First-principles data

Formula  Space group  Functional  Average volume of copper atoms by Bader partitioning [Å³]  Average volume of antimony atoms by Bader partitioning [Å³]
Cu3Sb (copper(I) antimonide)  P63/mmc, #194  DFT (r2SCAN)  12.3  21.3